DFT results

crystal, symmetry, case, method, remark, result
CrCoGe, P63/mmc, "Ga substituting for Ge, 1 in 12", GGA-PBEsol, -, lattice constant a 4.051 Å; unit cell dimension c 4.990 Å; ⟨d⟩ from the doped site to its 11 NNs 2.544 Å; change in average atomic volume -0.035 %
monoclinic VPd₆Cu₅, "C2/m, no. 12", -, HSE, doubtful: it relaxed to a cell whose proportions differ from the given one's by over 8%, average DOS within approximately ±0.4 eV of the Fermi level 0.371 states/eV per atom
orthorhombic Zn₂VO₄, "Imma, no. 74", "Ga_Zn (6-fold site), 1 in 8", r2SCAN+D3(BJ), -, cell spin magnetic moment 5 μ_B; largest single-site spin moment (m_max) 1.062 μ_B
Mg6Cd2Zn4Te3S9, Pm, -, MACE-MPA-0 (machine-learned potential), -, cell volume per atom 25.2 Å^3/atom
cubic HfRu₂Ge, "Fm3̄m, no. 225", -, r²SCAN, doubtful: the gap is so narrow that the bands may be crossed or inverted, calculated minimum direct energy gap 0.119 eV
tetragonal Cs₂ZnF₅, "P4/mmm, no. 123", -, HSE, "doubtful: the average over energy may be far from the value at the Fermi level itself, and can even change the other way", average DOS within approximately ±0.4 eV of the Fermi level 0.424 states/eV per atom
YAuO2, R-3m, "(11-20) surface, 12.4 Å film", SG4, doubtful: it includes the strain energy of another functional's geometry, E_surf 0.93 J/m²
tetragonal HfZr₄Ag, "P4/mmm, no. 123", "(110) facet, 4.4 Å film", HISS, -, average DOS within approximately ±0.2 eV of the Fermi level 0.916 states/eV per atom
trigonal Sn₂BO₃Cl, "P321, no. 150", -, GGA-PBEsol, -, directional harmonic mean hole mass ⟨1/m_h*⟩⁻¹ 0.978 m₀
CuAu₅Sn₄, -, "(110) slab, about 12 Å thick", vdW-DF2, -, E_vac − E_F 4.60 eV
rhombohedral Na₄HgP₂, "R3̄m, no. 166", "(112̄0) facet, 5.0 Å film", HSE06@PBE, -, E_vac − E_VBM 3.34 eV
hexagonal Y₂NiGe₃, "P6/mmm, no. 191", "neutral V_Ge, 24-atom cell", GGA-PBEsol, -, average DOS within approximately ±0.4 eV of the Fermi level 0.478 states/eV per atom